Computed values

Crystal  System  Theory  Remark  Defect level (+1/0) above EV of silicon [eV]
threefold-coordinated Si atom bonded to two N and one O, close to the Si4O5N2/Si(001) interface  in the amorphous Si4O5N2, 1.9 Å away from interface 1  TASK  one site in one model; the same calculation in HSE06 missed its lab check  0.68